compound  space group  functional  elastic constant C44 [GPa]  Poisson's ratio (Hill average)
Ba2BiVN4  P4mm  PET-MAD-S 1.6 (machine-learned potential)  5.18  0.382